| compound | case | theory | remark | log10 of the prefactor of the reaction from the adsorbed state in s⁻¹ (250 °C) | log10 of the rate constant of the reaction from the adsorbed state in s⁻¹ (250 °C) |
|---|---|---|---|---|---|
| clean (111) surface of copper | reaction [C6H6N]* + CoCp(CO)2 → C5H5* + [C6H6N]Co(CO)2 (CoCp(CO)2 = dicarbonyl(cyclopentadienyl)cobalt) at a full inhibitor layer of aniline (bound by aniline → C6H6N* + ½ H2; 5.4 per nm²), lateral cell area 1.48 nm², under 10 Pa of gas | transition-state theory on r2SCAN+rVV10 | not checked against measurements; from a constrained structure, not a true saddle; the top may be a constrained point on the way into the layer; with estimated vibrations | 12.1 | -49.2 |